DFT results

Q: What does PBEsol give for SiSn (R-3m)?
A: The volume is 26.9 Å³/atom.